We ran HSE06 on r2SCAN geometries on a Zn atom (bonded to 4 O; 2.96 Å from the defect) at interstitial H (charge +1; as a hydroxyl; nearest metals Zn at 2.5 Å, Ga at 2.7 Å, In at 2.8 Å, Zn at 2.9 Å and Zn at 3.0 Å) in InGaZnO₄ in a low-density amorphous state at 5.53 g/cm³ (remark: such values missed their lab check; a learned potential made the glass) and found that its zinc-67 quadrupolar coupling C_Q is -25.5 MHz.
We ran r²SCAN on a Zn atom (bonded to 4 O at 1.97 to 1.98 Å) in amorphous In-Zn-O with In:Zn = 1:3 (no defects, quench #1) (remark: such values missed their lab check; a learned potential made the glass) and found that its zinc-67 quadrupolar coupling C_Q is 18.0 MHz and its η (EFG) is 0.67.
When a Zn atom (bonded to 4 O; 2.90 Å from the defect) at interstitial H (charge -1; as H on metal; nearest metals Zn at 1.6 Å, Zn at 1.9 Å, Zn at 2.6 Å, Zn at 2.8 Å and Zn at 2.9 Å) in amorphous mixed oxide of indium, gallium and zinc in the atomic proportions 1:1:4 is calculated with r²SCAN (remark: such values missed their lab check; a learned potential made the glass; usually not the lowest form at this charge; includes a lasting rearrangement of the glass), the zinc-67 quadrupolar coupling C_Q is 22.8 MHz and the η (EFG) is 0.67.
When a Zn atom (bonded to 4 O; to 5 O without the defect; 2.32 Å from the defect) at interstitial H (charge +1; as a hydroxyl; nearest metals Zn at 2.3 Å, Zn at 2.6 Å, Zn at 2.6 Å, In at 2.7 Å and In at 2.8 Å) in amorphous mixed oxide of indium, gallium and zinc in the atomic proportions 1:1:2 is calculated with HSE06 on r2SCAN geometries (remark: such values missed their lab check; a learned potential made the glass; the sign means little, as η is near 1), the zinc-67 quadrupolar coupling C_Q is -32.1 MHz.
We ran HSE06 on r2SCAN geometries on a Zn atom (bonded to 4 O; 3.38 Å from the defect) at an O vacancy holding one H (charge +1; as H on metal; the missing O was bonded to 1 In and 3 Zn; nearest metals Zn at 1.9 Å, In at 1.9 Å, Zn at 2.1 Å, Zn at 2.6 Å and Zn at 3.3 Å) in amorphous In-Zn-O with In:Zn = 1:1 (remark: such values missed their lab check; a learned potential made the glass) and found that its zinc-67 quadrupolar coupling C_Q is -9.9 MHz.
When a Zn atom (bonded to 3 O at 1.87 to 1.96 Å) in amorphous mixed oxide of indium, gallium and zinc in the atomic proportions 1:3:6 (no defects, quench #2) is calculated with r2SCAN with semicore states (remark: such values missed their lab check; a learned potential made the glass), the zinc-67 quadrupolar coupling C_Q is 52.4 MHz.
We ran HSE06 on r2SCAN geometries on a Zn atom (bonded to 4 O; 3.58 Å from the defect) at an O vacancy holding one H (charge -1; as H on metal; the missing O was bonded to 2 In, 1 Ga and 1 Zn; nearest metals Ga at 2.0 Å, In at 2.2 Å, In at 2.2 Å, Zn at 2.3 Å and In at 3.4 Å) in amorphous In-Ga-Zn oxide (In:Ga:Zn = 5:1:3) (remark: such values missed their lab check; a learned potential made the glass; it may ionize in a larger cell; metals trap two of the electrons, and in HSE06 such forms are almost never as stable as charge +1) and found that its zinc-67 quadrupolar coupling C_Q is 29.0 MHz.
When a Zn atom (bonded to 5 O at 1.97 to 2.34 Å) in amorphous mixed oxide of indium, gallium and zinc in the atomic proportions 5:1:6 (no defects, quench #1) is calculated with LAK on r2SCAN geometries (remark: such values missed their lab check; a learned potential made the glass), the zinc-67 quadrupolar coupling C_Q is 16.6 MHz.
We ran LAK on r2SCAN geometries on a Zn atom (neighbours O at 1.90, 1.94, 2.02, 2.30 and 2.39 Å; nearest metal In at 2.80 Å; 2.41 Å from the defect) at an O vacancy (charge +2; the missing O was bonded to 1 In, 1 Ga and 1 Zn; nearest metals In at 2.4 Å, Zn at 2.4 Å, Ga at 3.2 Å, Ga at 3.3 Å and In at 3.4 Å) in amorphous In-Ga-Zn oxide (In:Ga:Zn = 1:3:2) (remark: such values missed their lab check; a learned potential made the glass; includes a lasting rearrangement of the glass) and found that its zinc-67 quadrupolar coupling C_Q is 43.9 MHz and its η (EFG) is 0.65.
When a Zn atom (bonded to 4 O; 2.72 Å from the defect) at interstitial H (charge -1; as a hydroxyl; nearest metals Zn at 2.4 Å, Zn at 2.4 Å, Zn at 2.6 Å, Zn at 2.6 Å and Zn at 2.7 Å) in amorphous Ga-Zn-O with Ga:Zn = 1:5 is calculated with HSE06 on r2SCAN geometries (remark: such values missed their lab check; a learned potential made the glass; metals trap two of the electrons, and in HSE06 such forms are almost never as stable as charge +1; includes a lasting rearrangement of the glass), the zinc-67 quadrupolar coupling C_Q is 17.7 MHz.
We ran r²SCAN on a Zn atom (neighbours O at 1.92, 1.95 and 1.99 Å; H at 1.73 Å; nearest metal Zn at 2.98 Å; 1.73 Å from the defect) at an O vacancy holding one H (charge -1; as H on metal; the missing O was bonded to 1 In, 2 Ga and 1 Zn; nearest metals Zn at 1.8 Å, In at 2.2 Å, Ga at 2.4 Å, Ga at 3.1 Å and Zn at 3.4 Å) in amorphous mixed oxide of indium, gallium and zinc in the atomic proportions 1:2:1 (remark: such values missed their lab check; a learned potential made the glass; it may ionize in a larger cell; metals trap two of the electrons, and in HSE06 such forms are almost never as stable as charge +1) and found that its zinc-67 quadrupolar coupling C_Q is -18.2 MHz and its η (EFG) is 0.56.